Within HSE, the (Ga_In–C_O) defect complex in bixbyite indium sesquioxide (in its lowest form at each charge) (remark: the supercell may bias an open shell's anisotropy; not checked against measurements) is found to have a lowest principal value of the elastic dipole (positive if it expands the crystal) (charge +3, Fermi level at the valence band top) of 10.6 eV, a middle principal value of the elastic dipole (positive if it expands the crystal) (charge +3, Fermi level at the valence band top) of 15.4 eV and a highest principal value of the elastic dipole (positive if it expands the crystal) (charge +3, Fermi level at the valence band top) of 24.9 eV.
Within HSE, the (Fᵢ–Al_Si) defect complex in alpha-quartz silicon dioxide (P3₂21, No. 154) (in its lowest form at each charge) (remark: the pair may not be bound; not checked against measurements) is found to have a lowest principal value of the elastic dipole (positive if it expands the crystal) (charge -2, Fermi level at the valence band top) of 5.1 eV, a middle principal value of the elastic dipole (positive if it expands the crystal) (charge -2, Fermi level at the valence band top) of 6.5 eV and a highest principal value of the elastic dipole (positive if it expands the crystal) (charge -2, Fermi level at the valence band top) of 11.9 eV.
Within r²SCAN, a Rhᵢ center in monoclinic hafnium dioxide (in its lowest form at each charge) (remark: not checked against measurements) is found to have a lowest principal value of the elastic dipole (positive if it expands the crystal) (charge -1, Fermi level at the valence band top) of 6.9 eV, a middle principal value of the elastic dipole (positive if it expands the crystal) (charge -1, Fermi level at the valence band top) of 14.8 eV and a highest principal value of the elastic dipole (positive if it expands the crystal) (charge -1, Fermi level at the valence band top) of 19.1 eV.
Within HSEsol, the (Hᵢ–Al_Ge) defect complex in α-quartz germanium oxide (in its lowest form at each charge) (remark: the supercell may bias an open shell's anisotropy; not checked against measurements) is found to have a lowest principal value of the elastic dipole (positive if it expands the crystal) (charge +1, Fermi level at the valence band top) of -2.3 eV, a middle principal value of the elastic dipole (positive if it expands the crystal) (charge +1, Fermi level at the valence band top) of 0.3 eV and a highest principal value of the elastic dipole (positive if it expands the crystal) (charge +1, Fermi level at the valence band top) of 3.1 eV.
As on Si's site next to a vacancy of Si in 4H-SiC (P63mc) (in its lowest form at each charge) was studied in DD-r²SCAN (remark: not checked against measurements), where its lowest principal value of the elastic dipole (positive if it expands the crystal) (charge -2, Fermi level at the valence band top) equals 3.0 eV, its middle principal value of the elastic dipole (positive if it expands the crystal) (charge -2, Fermi level at the valence band top) equals 7.8 eV and its highest principal value of the elastic dipole (positive if it expands the crystal) (charge -2, Fermi level at the valence band top) equals 15.0 eV.
Zn on Ga's site next to interstitial F in wurtzite GaN (P63mc) (in its lowest form at each charge) was studied in r²SCAN (remark: the pair may not be bound; not checked against measurements), where its lowest principal value of the elastic dipole (positive if it expands the crystal) (charge -2, Fermi level at the valence band top) equals 10.8 eV, its middle principal value of the elastic dipole (positive if it expands the crystal) (charge -2, Fermi level at the valence band top) equals 12.0 eV and its highest principal value of the elastic dipole (positive if it expands the crystal) (charge -2, Fermi level at the valence band top) equals 16.2 eV.
A Znᵢ center in θ-aluminium oxide (C2/m, No. 12) (in the lowest form on its migration path) was studied in GGA-PBEsol (remark: not checked against measurements), where its lowest principal value of the elastic dipole (positive if it expands the crystal) (charge +2, Fermi level at the valence band top) equals 4.4 eV, its middle principal value of the elastic dipole (positive if it expands the crystal) (charge +2, Fermi level at the valence band top) equals 17.6 eV and its highest principal value of the elastic dipole (positive if it expands the crystal) (charge +2, Fermi level at the valence band top) equals 25.9 eV.
Within r²SCAN, the (Be_C–As_C) defect complex in diamond (carbon) (in its lowest form at each charge) is found to have a lowest principal value of the elastic dipole (positive if it expands the crystal) (charge 0) of 22.6 eV, a middle principal value of the elastic dipole (positive if it expands the crystal) (charge 0) of 43.9 eV and a highest principal value of the elastic dipole (positive if it expands the crystal) (charge 0) of 43.9 eV.
Within DD-r²SCAN, the (Ga_Zr–Al_Zr) defect complex in m-zirconium oxide (in its lowest form at each charge) (remark: not checked against measurements) is found to have a lowest principal value of the elastic dipole (positive if it expands the crystal) (charge 0) of -14.2 eV, a middle principal value of the elastic dipole (positive if it expands the crystal) (charge 0) of -12.1 eV and a highest principal value of the elastic dipole (positive if it expands the crystal) (charge 0) of 1.5 eV.
Within DD-r²SCAN, Cu on Ga's site next to Si on Ga's site in zinc-blende GaAs (F-43m) (in its lowest form at each charge) is found to have a lowest principal value of the elastic dipole (positive if it expands the crystal) (charge -1, Fermi level at the valence band top) of -4.1 eV, a middle principal value of the elastic dipole (positive if it expands the crystal) (charge -1, Fermi level at the valence band top) of -3.8 eV and a highest principal value of the elastic dipole (positive if it expands the crystal) (charge -1, Fermi level at the valence band top) of -3.8 eV.